First-principles data

| Crystal | Symmetry | Case | Functional | Remark | Result | measured |
|---|---|---|---|---|---|---|
| V2WO8 | P-3m1 | - | a fit to the RPA's screening (on r²SCAN's bands) | - | inverse range of the screening 1.27 Å⁻¹ | - |
| Tm5SiS5 | C2/m | neutral missing sulfur atom (v_{S}), S-rich growth conditions | r2SCAN | - | formation energy 5.06 eV | - |
| PdAuRe2N4 | Pmmm | - | r2SCAN | - | net magnetic moment 0.00 μB per atom | - |
| Ag3Ge5As6 | I-43m | - | r2SCAN | - | density 6.12 g/cm³; cohesive energy 3.26 eV/atom | - |
| Hf9PdZn3Pb | Cmcm | - | r2SCAN | - | density 12.28 g/cm³; energy above competing phases 25 meV/atom; cohesive energy 5.15 eV/atom; states at Fermi level 0.63 per eV per atom | - |
| Cs3RbTlAl3S8 | C2 | - | r2SCAN | - | volume 31.9 Å³ per atom | - |
| CuGe12Si16P3 | P1 | (001) surface | HSE06, as a correction to r²SCAN+rVV10 | - | ionisation energy by HSE06 4.89 eV; electron affinity by HSE06 at the most stable face 4.30 eV | - |
| Ta2NbN3 | P-62m | (10-11) surface, sites: 2 | the study of adsorption in the RPA (on RPBE's orbitals and structures) | - | energy of CO on one atom less that at its best other site, in the RPA -0.05 eV | - |
| LaIrO3 | Pnma | hydrogen in an interstitial position (H_{i}) | r²SCAN, against HSE06's band edges | - | defect's donor level, below the conduction-band bottom 1.14 eV; defect's deepest level, from the nearer band edge 1.14 eV; defect's acceptor level, above the valence-band top 1.16 eV; formation energy of interstitial H⁺ at the valence-band top 0.87 eV | - |
| KNi2Si2 | I4/mmm | - | r2SCAN | - | bulk modulus 33 GPa | - |
| Cs2CuTaSe4 | P2/c | - | r²SCAN+rVV10 | - | net magnetic moment 0.00 μB per atom | - |
| Ba4Sb2Te | Pbam | - | r²SCAN+rVV10 | - | net magnetic moment 0.00 μB per atom | - |
| Er2S3 (dierbium trisulfide) | Pnma | - | HSE06 | 4f levels left out | calculated least direct gap 1.38 eV | Er2S3 (monoclinic, P21/m): band gap = 2.58 eV (single crystal) |
| MgBeSi2N4 | Pc | - | HSE06 | - | calculated least direct gap 6.66 eV; density 3.21 g/cm³; energy above competing phases 44 meV/atom | - |
| Hf7Mo9Si8 | Pm | - | r2SCAN | - | bulk modulus 202 GPa | - |
| BiNbO4 (bismuth orthoniobate) | C2/c | - | r2SCAN | - | density 7.68 g/cm³; cohesive energy 5.61 eV/atom | BiNbO4 (phase not stated): density = 7.297 g/cm³ (from XRD lattice parameters) |
| ScTc4As2 | P42/mnm | - | r2SCAN | - | volume 15.8 Å³ per atom | - |
| TiNbN2 | R-3m | - | r2SCAN | - | calculated band gap 0.00 eV | - |
| TaCu3Po3Se | R3m | - | r2SCAN | - | density 8.30 g/cm³; energy above competing phases 15 meV/atom; cohesive energy 3.78 eV/atom | - |
| Pb2MgNb2O10 | P42/mnm | - | HSE06 | - | calculated band gap 2.98 eV | - |
| ZnAl | R-3m | - | r2SCAN | - | net magnetic moment 0.00 μB per atom | - |
| LaScGe | Pnma | (001) surface | r2SCAN | - | work function 2.94 eV | - |
| Ni3MnO4 | Pm-3m | - | r²SCAN+U | - | formation energy -1.38 eV per atom | - |
| RbGa2AlF8 | Cmme | - | r²SCAN+rVV10 | - | volume 13.5 Å³ per atom | - |